We ran DFT (PBEsol) on a Cd-for-Al substitution (site 2 of 4) in InAl2N3 [P3m1, no. 156] (1/12 substitution) (remark: doubtful: the moment doesn't fit the electron count, so bands are partly filled on this k-mesh) and found that its calculated widest DOS gap near the Fermi level E_F is 0.845 eV and its calculated highest occupied to lowest unoccupied eigenvalue gap is 0.000 eV. We ran PET-OMat-S (machine-learned potential) on Ru2CoRh3 [P3m1, no. 156] and found that its formation energy from the elements is 0.07 eV/atom. When the (110) surface of zinc-blende AlAs [F-43m] (8.1 Å film) is calculated with DFT (PBEsol) (remark: doubtful: it includes the strain energy of another functional's geometry), the surface energy σ is 0.80 J/m². We ran DFT (r2SCAN) on the neutral Li interstitial in Ti5SiN8 [I-4, no. 82] (28-atom cell, chemical potentials of the pure elements) and found that its formation enthalpy is -0.02 eV. We ran optB88-vdW on HfTi2MoN2 [C2, no. 5] (remark: doubtful: it includes the strain energy of another functional's geometry) and found that its mixing energy relative to Ti3MoN2 and Hf3MoN2 in the Imm2 structure is -10.07 meV/atom. When Pt substituting for Co in CoNiAl2 [P4/mmm] (25% Pt) is calculated with DFT (PBEsol), the lattice parameter a is 2.875 Å, the lattice parameter c is 5.766 Å, the mean distance between the dopant and its 8 nearest neighbours is 2.559 Å and the relative change in volume per atom is 3.652 %. When the (11-20) surface of LiInTe2 [P3m1, no. 156] (9.2-Å-thick slab) is calculated with PBE+D3(BJ), the ionization potential is 5.37 eV. When a 2D form of BiSbSe2Te [R3m, no. 160] (3L) is calculated with PET-OMat-S+D3(BJ) (machine-learned potential), the cleaving energy is 0.38 J/m².